Computed values

Q: What does r²SCAN give for Hf₃CuAu₂Al₃ (#189)?
A: The second-order elastic constant C11 is 235 GPa, the second-order elastic constant C12 is 95.8 GPa, the second-order elastic constant C13 is 120 GPa, the second-order elastic constant C33 is 203 GPa and the second-order elastic constant C44 is 105 GPa.

Q: What does r²SCAN give for Sc4NiPt2 (R-3m)?
A: The second-order elastic constant C11 is 174 GPa, the second-order elastic constant C12 is 88.6 GPa, the second-order elastic constant C13 is 88.6 GPa, the second-order elastic constant C33 is 162 GPa, the second-order elastic constant C44 is 54.9 GPa and the second-order elastic constant C14 is 9.5 GPa.

Task: estimate the r²SCAN result for CaMg₁₄ZnO₁₆ (#123).
Answer: second-order elastic constant C11 300 GPa, second-order elastic constant C12 96.9 GPa, second-order elastic constant C13 94.2 GPa, second-order elastic constant C33 292 GPa, second-order elastic constant C44 140 GPa and second-order elastic constant C66 142 GPa

Q: What does r²SCAN give for Yb(SeO₃)F (#14)?
A: The second-order elastic constant C11 is 222 GPa, the second-order elastic constant C12 is 34.2 GPa, the second-order elastic constant C13 is 35.0 GPa, the second-order elastic constant C22 is 113 GPa, the second-order elastic constant C23 is 33.5 GPa and the second-order elastic constant C33 is 143 GPa.

Task: estimate the r²SCAN+rVV10 result for C20H12Cd3N2O12 (P-1).
Answer: second-order elastic constant C44 31.5 GPa, second-order elastic constant C55 30.0 GPa, second-order elastic constant C66 25.7 GPa, second-order elastic constant C14 -6.6 GPa, second-order elastic constant C15 -16.2 GPa and second-order elastic constant C16 -10.4 GPa

Q: What does r²SCAN+rVV10 give for CrV2Te6 (C2/m)?
A: The second-order elastic constant C46 is 9.7 GPa.

Q: What does r²SCAN give for In₇Ga₂Sn₂ (#12) (remark: elastically unstable)?
A: The second-order elastic constant C46 is -4.0 GPa.

Task: estimate the r²SCAN result for Mg5Ag3 (I4/mcm).
Answer: second-order elastic constant C11 120 GPa, second-order elastic constant C12 40.0 GPa, second-order elastic constant C13 19.4 GPa, second-order elastic constant C33 140 GPa, second-order elastic constant C44 20.6 GPa and second-order elastic constant C66 38.7 GPa

Task: estimate the r²SCAN result for Ba₇Sr (#225).
Answer: second-order elastic constant C11 9.9 GPa, second-order elastic constant C12 7.7 GPa and second-order elastic constant C44 8.5 GPa

Q: What does r²SCAN+rVV10 give for GeP2Se6 (R3)?
A: The second-order elastic constant C15 is 2.1 GPa.

Task: estimate the r²SCAN result for TiTa5W2 (I4/mmm).
Answer: second-order elastic constant C11 288 GPa, second-order elastic constant C12 186 GPa, second-order elastic constant C13 164 GPa, second-order elastic constant C33 276 GPa, second-order elastic constant C44 51.2 GPa and second-order elastic constant C66 59.5 GPa

Task: estimate the r²SCAN result for Sr2AgAu3Ge4 (P-4m2).
Answer: second-order elastic constant C11 111 GPa, second-order elastic constant C12 46.5 GPa, second-order elastic constant C13 69.4 GPa, second-order elastic constant C33 118 GPa, second-order elastic constant C44 22.2 GPa and second-order elastic constant C66 24.5 GPa

Q: What does r²SCAN+rVV10 give for C₄H₆N₁₀ (#14)?
A: The second-order elastic constant C11 is 28.8 GPa, the second-order elastic constant C12 is 11.7 GPa, the second-order elastic constant C13 is 21.4 GPa, the second-order elastic constant C22 is 72.5 GPa, the second-order elastic constant C23 is 38.3 GPa and the second-order elastic constant C33 is 63.4 GPa.

Task: estimate the r²SCAN result for Sc₃PdAu₂ (#123).
Answer: second-order elastic constant C11 155 GPa, second-order elastic constant C12 102 GPa, second-order elastic constant C13 97.2 GPa, second-order elastic constant C33 163 GPa, second-order elastic constant C44 44.8 GPa and second-order elastic constant C66 46.5 GPa

Task: estimate the r²SCAN result for AgScW₂O₈ (#15).
Answer: second-order elastic constant C44 55.9 GPa, second-order elastic constant C55 57.7 GPa, second-order elastic constant C66 32.3 GPa, second-order elastic constant C15 -0.4 GPa, second-order elastic constant C25 -15.4 GPa and second-order elastic constant C35 9.0 GPa

Task: estimate the r²SCAN result for La₂Mg₃Ni₂Zn (#8).
Answer: second-order elastic constant C46 -2.8 GPa

Q: What does r²SCAN+U give for Ruddlesden-Popper Sr3Fe2O6 (I4/mmm)?
A: The second-order elastic constant C11 is 186 GPa, the second-order elastic constant C12 is 126 GPa, the second-order elastic constant C13 is 66.1 GPa, the second-order elastic constant C33 is 208 GPa, the second-order elastic constant C44 is 58.6 GPa and the second-order elastic constant C66 is 101 GPa.

Q: What does r²SCAN give for Sr₃In₂Si₄ (#12)?
A: The second-order elastic constant C46 is 0.7 GPa.

Task: estimate the r²SCAN result for PdTl₂ (#140).
Answer: second-order elastic constant C11 81.6 GPa, second-order elastic constant C12 62.8 GPa, second-order elastic constant C13 53.0 GPa, second-order elastic constant C33 89.0 GPa, second-order elastic constant C44 17.5 GPa and second-order elastic constant C66 25.9 GPa

Task: estimate the r²SCAN+rVV10 result for YAuTe₂ (#8).
Answer: second-order elastic constant C46 8.5 GPa

Task: estimate the r²SCAN result for Sr₂AgN (#63).
Answer: second-order elastic constant C44 23.8 GPa, second-order elastic constant C55 23.0 GPa and second-order elastic constant C66 21.3 GPa

Task: estimate the r²SCAN result for Hf₂TaFe₃ (#123).
Answer: second-order elastic constant C11 331 GPa, second-order elastic constant C12 96.1 GPa, second-order elastic constant C13 104 GPa, second-order elastic constant C33 309 GPa, second-order elastic constant C44 62.5 GPa and second-order elastic constant C66 65.4 GPa

Task: estimate the r²SCAN+rVV10 result for C₈H₁₄N₄OS (#2).
Answer: second-order elastic constant C45 -0.1 GPa, second-order elastic constant C46 0.1 GPa and second-order elastic constant C56 2.4 GPa

Q: What does r²SCAN give for NaSn2(PO4)3 (R-3c)?
A: The second-order elastic constant C11 is 225 GPa, the second-order elastic constant C12 is 103 GPa, the second-order elastic constant C13 is 76.3 GPa, the second-order elastic constant C33 is 135 GPa, the second-order elastic constant C44 is 65.1 GPa and the second-order elastic constant C14 is -6.0 GPa.